ωB97X-D3(BJ) gives the precursor complex in the gas-phase ligand metathesis of Nb(CH3)3F2 with Al(CH3)3 giving Nb(CH3)4F and Al(CH3)2F (singlet) a S − S(separated reactants) at 298 K and 1 bar of -164.0 J/(mol K) and a Hirshfeld group charge Q of the atoms originating from the first reactant of 0.27 e. ωB97X-D3(BJ) predicts that the product complex of the gas-phase abstraction Ir(MeCp)(chd) + F → Ir(cyclo[C(CH2)CHCHCHCH])(chd) + HF (doublet; chd: 1,3-cyclohexadiene) has a S − S(separated reactants) at 298 K and 1 bar of -110.4 J/(mol K), a Hirshfeld group charge Q of the atoms originating from the first reactant of 0.24 e and a net spin population on the first reactant fragment of 1.00. ωB97X-D3(BJ) gives the gas-phase TaCl5 + Ga(CH3)3 ligand-exchange product complex before dissociation into Ta(CH3)Cl4 and Ga(CH3)2Cl (singlet) a S − S(separated reactants) at 298 K and 1 bar of -170.8 J/(mol K), a r(Cl–Ga) for the extra bond linking the two reactants of 2.37 Å, a Mayer bond order of the additional Cl–Ga bond between the two reactants of 0.49 and a Hirshfeld group charge Q of the atoms originating from the first reactant of -0.02 e. ωB97X-D3(BJ) gives the reactant complex of the gas-phase ligand exchange Ni(acac)2 + SiCl4 → Ni(acac)Cl + SiCl3OC(CH3)(CHC(CH3)(O)) (triplet; acac: acetylacetonate) (remark: a ground state's spin is unsure) a S − S(separated reactants) at 298 K and 1 bar of -163.8 J/(mol K). ωB97X-D3(BJ) gives the gas-phase IrCl3 + Al(C2H5)3 ligand-exchange product complex before dissociation into Ir(C2H5)Cl2 and Al(C2H5)2Cl (triplet) a S − S(separated reactants) at 298 K and 1 bar of -188.5 J/(mol K), a r(Cl–Al) for the extra bond linking the two reactants of 2.33 Å, a Mayer bond order of the additional Cl–Al bond between the two reactants of 0.58, a Hirshfeld group charge Q of the atoms originating from the first reactant of -0.03 e and a net spin population on the first reactant fragment of 1.90. ωB97X-D3(BJ) gives the precursor complex in the gas-phase ligand metathesis of TaHCl4 with BH3 giving TaH2Cl3 and BH2Cl (singlet) a S − S(separated reactants) at 298 K and 1 bar of -171.2 J/(mol K), a r(Ta–B) for the extra bond linking the two reactants of 2.23 Å, a Mayer bond order of the additional Ta–B bond between the two reactants of 0.64, a r(Ta–H) for the extra bond linking the two reactants of 2.03 Å, a Mayer bond order of the additional Ta–H bond between the two reactants of 0.32 and a r(H–B) for the extra bond linking the two reactants of 1.26 Å. ωB97X-D3(BJ) predicts that the RhCl3·CH3CH(CH3)OH adduct preceding gas-phase protolysis to Rh(CH3CH(CH3)O)Cl2 and HCl (singlet) (remark: a ground state's spin is unsure) has a S − S(separated reactants) at 298 K and 1 bar of -173.6 J/(mol K). ωB97X-D3(BJ) predicts that the reactant complex for gas-phase oxidative addition of N2H4 to Ru(CH2CHCH2)2 to give Ru(CH2CHCH2)2(NH2)2 (singlet) has a S − S(separated reactants) at 298 K and 1 bar of -169.4 J/(mol K) and a Hirshfeld group charge Q of the atoms originating from the first reactant of -0.17 e. ωB97X-D3(BJ) predicts that the gas-phase adduct of MoOF4 with H2O2 preceding protonolysis to MoO(OOH)F3 and HF (singlet) has a S − S(separated reactants) at 298 K and 1 bar of -147.5 J/(mol K) and a Hirshfeld group charge Q of the atoms originating from the first reactant of -0.11 e. ωB97X-D3(BJ) gives the product complex of the gas-phase abstraction Ir(MeCp)(chd) + O → Ir(cyclo[CH2CHCHCHCHCH])(MeCp) + OH (triplet; chd: 1,3-cyclohexadiene) a S − S(separated reactants) at 298 K and 1 bar of -113.3 J/(mol K), a r(Ir–O) for the extra bond linking the two reactants of 1.95 Å, a Mayer bond order of the additional Ir–O bond between the two reactants of 0.93, a Hirshfeld group charge Q of the atoms originating from the first reactant of 0.36 e and a net spin population on the first reactant fragment of 1.83. ωB97X-D3(BJ) gives the precursor complex in the gas-phase ligand metathesis of TaHCl4 with AlH3 giving TaH2Cl3 and AlH2Cl (singlet) a S − S(separated reactants) at 298 K and 1 bar of -158.2 J/(mol K), a r(Ta–Al) for the extra bond linking the two reactants of 2.85 Å, a Mayer bond order of the additional Ta–Al bond between the two reactants of 0.38, a r(H–Al) for the extra bond linking the two reactants of 1.72 Å, a Mayer bond order of the additional H–Al bond between the two reactants of 0.41 and a Hirshfeld group charge Q of the atoms originating from the first reactant of 0.02 e. ωB97X-D3(BJ) predicts that the product complex of the gas-phase protolysis RuOF4 + HN(CH3)2 → RuO(N(CH3)2)F3 + HF (singlet) has a S − S(separated reactants) at 298 K and 1 bar of -136.6 J/(mol K), a r(O–N) for the extra bond linking the two reactants of 2.79 Å, a Mayer bond order of the additional O–N bond between the two reactants of 0.18 and a Hirshfeld group charge Q of the atoms originating from the first reactant of -0.29 e. ωB97X-D3(BJ) predicts that the product complex of the gas-phase silylation Sc(Me-amd)Cp2 + SiH4 → Sc(SiH3)Cp2 + HMe-amd (singlet; HMe-amd: N,N'-dimethylacetamidine, Me-amd: N,N'-dimethylacetamidinate) has a S − S(separated reactants) at 298 K and 1 bar of -164.3 J/(mol K) and a Hirshfeld group charge Q of the atoms originating from the first reactant of 0.21 e. ωB97X-D3(BJ) gives the reactant complex of the gas-phase ligand exchange WH2Cl3 + SiH4 → WH3Cl2 + SiH3Cl (doublet) (remark: a structure keeps a stray imaginary mode) a S − S(separated reactants) at 298 K and 1 bar of -155.4 J/(mol K). ωB97X-D3(BJ) gives the precursor complex in the gas-phase ligand metathesis of SnH(CH3)3 with BH3 giving SnH2(CH3)2 and BH2CH3 (singlet) a S − S(separated reactants) at 298 K and 1 bar of -126.1 J/(mol K), a r(Sn–B) for the extra bond linking the two reactants of 2.47 Å, a Mayer bond order of the additional Sn–B bond between the two reactants of 0.31, a r(H–B) for the extra bond linking the two reactants of 1.29 Å, a Mayer bond order of the additional H–B bond between the two reactants of 0.58 and a Hirshfeld group charge Q of the atoms originating from the first reactant of 0.31 e. ωB97X-D3(BJ) predicts that the reactant complex of the gas-phase ligand exchange NiCl2 + Si(CH3)3(N(CH3)2) → Ni(N(CH3)2)Cl + SiCl(CH3)3 (triplet) has a S − S(separated reactants) at 298 K and 1 bar of -173.2 J/(mol K), a Hirshfeld group charge Q of the atoms originating from the first reactant of -0.26 e and a net spin population on the first reactant fragment of 1.91. ωB97X-D3(BJ) predicts that the precursor complex of the gas-phase proton-transfer ligand exchange Pt(acac)2 + (CH3)2NNH2 → Pt(CH3N(CH3)NH)(acac) + Hacac (singlet; Hacac: acetylacetone (enol), acac: acetylacetonate) has a S − S(separated reactants) at 298 K and 1 bar of -147.5 J/(mol K) and a Hirshfeld group charge Q of the atoms originating from the first reactant of 0.05 e. ωB97X-D3(BJ) gives the gas-phase adduct of Sn(NH2)3Cl with NH3 preceding protonolysis to Sn(NH2)4 and HCl (singlet) a S − S(separated reactants) at 298 K and 1 bar of -134.7 J/(mol K) and a Hirshfeld group charge Q of the atoms originating from the first reactant of -0.21 e. ωB97X-D3(BJ) predicts that the reactant complex of the gas-phase protolysis MoH2(EtCp)2 + CH3OH → MoH(CH3O)(EtCp)2 + H2 (singlet) has a S − S(separated reactants) at 298 K and 1 bar of -152.0 J/(mol K) and a Hirshfeld group charge Q of the atoms originating from the first reactant of 0.07 e. ωB97X-D3(BJ) gives the precursor complex for gas-phase protolysis, SnCl2 + (CH3)2NNH2 → Sn(CH3N(CH3)NH)Cl + HCl (singlet) a S − S(separated reactants) at 298 K and 1 bar of -182.2 J/(mol K) and a Hirshfeld group charge Q of the atoms originating from the first reactant of -0.25 e. ωB97X-D3(BJ) gives the gas-phase adduct of Mo(NH2)3Cl with NH3 preceding protonolysis to Mo(NH2)4 and HCl (triplet) a S − S(separated reactants) at 298 K and 1 bar of -136.2 J/(mol K), a Hirshfeld group charge Q of the atoms originating from the first reactant of -0.23 e and a net spin population on the first reactant fragment of 1.96. ωB97X-D3(BJ) predicts that the product complex of the gas-phase protolysis Pt(MeCp)(CH3)3 + CH3C(O)OH → Pt(CH3C(O)O)(CH3)3 + MeCpH (singlet; MeCpH: 1-methylcyclopentadiene) has a S − S(separated reactants) at 298 K and 1 bar of -192.4 J/(mol K) and a Hirshfeld group charge Q of the atoms originating from the first reactant of 0.29 e. ωB97X-D3(BJ) predicts that the gas-phase adduct of Ti(CH3)Cl3 with SiH3N(CH3)2 preceding ligand exchange to Ti(N(CH3)2)(CH3)Cl2 and SiH3Cl (singlet) has a S − S(separated reactants) at 298 K and 1 bar of -187.2 J/(mol K) and a Hirshfeld group charge Q of the atoms originating from the first reactant of -0.12 e. ωB97X-D3(BJ) gives the gas-phase adduct of Ta(OH)Br4 with H2O preceding protonolysis to Ta(OH)2Br3 and HBr (singlet) a S − S(separated reactants) at 298 K and 1 bar of -136.8 J/(mol K) and a Hirshfeld group charge Q of the atoms originating from the first reactant of -0.22 e. ωB97X-D3(BJ) predicts that the gas-phase adduct of AlH(CH3)2 with CH3CH2OH preceding protonolysis to AlH(CH3CH2O)(CH3) and CH4 (singlet) has a S − S(separated reactants) at 298 K and 1 bar of -166.3 J/(mol K) and a Hirshfeld group charge Q of the atoms originating from the first reactant of -0.30 e. ωB97X-D3(BJ) gives the reactant complex of the gas-phase reaction Hf(MeCp)2(CH3)2 + Si(OH)(CH3)(OSiH3)2 → Hf(OSi(CH3)(OSiH3)2)(MeCp)(CH3)2 + MeCpH (singlet; second reactant: a molecular model of a silanol beside a methyl; surface modeled: a low-k organosilicate; MeCpH: 1-methylcyclopentadiene) a S − S(separated reactants) at 298 K and 1 bar of -203.7 J/(mol K) and a Hirshfeld group charge Q of the atoms originating from the first reactant of 0.05 e. ωB97X-D3(BJ) gives the gas-phase adduct of MoBr4 with SiH3N(CH3)2 preceding ligand exchange to Mo(N(CH3)2)Br3 and SiH3Br (triplet) a S − S(separated reactants) at 298 K and 1 bar of -186.9 J/(mol K), a Hirshfeld group charge Q of the atoms originating from the first reactant of -0.10 e and a net spin population on the first reactant fragment of 1.95. ωB97X-D3(BJ) gives the product complex of the gas-phase protolysis ScCp2Cl + HCl → ScCpCl2 + CpH (singlet) a S − S(separated reactants) at 298 K and 1 bar of -139.3 J/(mol K) and a Hirshfeld group charge Q of the atoms originating from the first reactant of 0.22 e. ωB97X-D3(BJ) gives the product complex of the gas-phase abstraction RhF6 + SiCl3 → RhF5 + SiCl3F (triplet) a S − S(separated reactants) at 298 K and 1 bar of -154.7 J/(mol K), a Hirshfeld group charge Q of the atoms originating from the first reactant of -0.30 e and a net spin population on the first reactant fragment of 2.00. ωB97X-D3(BJ) gives the product complex of the gas-phase ligand exchange InCl3 + Ga(CH3)3 → In(CH3)Cl2 + Ga(CH3)2Cl (singlet) a S − S(separated reactants) at 298 K and 1 bar of -162.1 J/(mol K), a r(Cl–Ga) for the extra bond linking the two reactants of 2.38 Å, a Mayer bond order of the additional Cl–Ga bond between the two reactants of 0.52 and a Hirshfeld group charge Q of the atoms originating from the first reactant of -0.07 e. ωB97X-D3(BJ) gives the reactant complex of the gas-phase insertion WH2Cp2 + SiHCl → WH(SiH2Cl)Cp2 (singlet) a S − S(separated reactants) at 298 K and 1 bar of -165.3 J/(mol K) and a Hirshfeld group charge Q of the atoms originating from the first reactant of 0.38 e. ωB97X-D3(BJ) gives the reactant complex of the gas-phase protolysis NbF5 + CH3C(O)OH → Nb(CH3C(O)O)F4 + HF (singlet) a S − S(separated reactants) at 298 K and 1 bar of -163.7 J/(mol K) and a Hirshfeld group charge Q of the atoms originating from the first reactant of -0.20 e.